DFT results

a substrate-free ZrO₂ film 5 cation layers thick, cut parallel to the (211) plane of the antipolar Pbca crystal (indexed on a 10.1 × 5.3 × 5.1 Å cell, bare) was studied in r2SCAN+rVV10 (remark: not checked against measurements), where its surface stress fxx (x along the 7.32 Å cell edge, tensile > 0) equals 3.61 N/m, its surface stress f⊥ (perpendicular to the 7.32 Å cell edge, positive for tension) equals 3.62 N/m and its magnitude of the surface stress fxy (x along the 7.32 Å cell edge) equals 0.12 N/m.